Calculated properties

* a-SiO2 (4.1 OH/nm²), pentakis(dimethylamido)tantalum adsorbed, supercell area 1.45 nm², p_gas = 10 Pa: transition-state theory on optB88-vdW//r²SCAN+rVV10 (remark: not checked against measurements; one patch of a glass that a learned potential made; the slab has a lower form) log10 of the equilibrium fractional coverage by the intact molecule, ignoring reactions (250 °C) -2.1